DFT results

Formula; Case; Theory; Remark; Calculated widest gap in the density of states around EF [eV]; Calculated E_LUMO − E_HOMO [eV]; Total spin magnetic moment of the cell [Bohr magnetons]; max. atomic spin moment ms [Bohr magnetons]; experiment
zinc-blende AlP; neutral P monovacancy (VP), 54 atoms/cell; HSE03; doubtful: the moment doesn't fit the electron count, so bands are partly filled on this k-mesh; 1.439; 0.000; 0.750; 0.036; undoped AlP (zincblende, F-43m): band gap = 2.43 eV (300 K, indirect)